DFT results

Crystal  Space group  System  Theory  Remark  Result
Ba2CaSnTe4  P2/m, No. 10  -  r2SCAN  -  frequency of the lowest Γ-point optical mode (negative values denote imaginary frequencies) 33.61 cm-1; mean electronic dielectric constant ε∞ 7.552; n∞ (orientational average) 2.748
YCu2GeAs  I4mm  on the lattice of YRu2GeAs  MACE-MPA-0 (machine-learned potential)  without LO-TO splitting  top zone-centre optical mode 237 cm-1
Ti2WCu  P4/mmm  on the lattice of Ti2WAl  PBEsol  -  ρph(300 K) in the ab plane 33.43 μΩ cm; phonon resistivity ρph parallel to c at T = 300 K 31.66 μΩ cm; λep 0.594; electronic mean free path ℓ at 300 K 3.069 nm
LiScS2  P-3m1  -  LC-ωPBE  -  calculated direct band gap 8.619 eV